Calculated properties

compound & functional & rigid work of separation [J/m^2] & height of the monolayer above the substrate surface [Å] & work function Φ of the contact [eV] & change in vacuum level upon adsorption of the 2D material [eV] \\
\hline
1L-WS$_2$ on a Sc (10$\bar{1}$0) electrode & r2SCAN+rVV10 & 1.80 & 1.88 & 3.70 & 0.847 \\